Compound, Space group, Functional, Bulk modulus [GPa]
tetragonal HfGe2BiO8, #119, PBEsol, 174